Simulation summary

We ran r2SCAN on tetragonal Co2PtNi [No. 139] and found that its total magnetic moment per atom is 1.26 μ_B/atom. When rhombohedral Cs4HgP2 [No. 166] is calculated with evGW0@r2SCAN, the calculated band gap is 1.60 eV.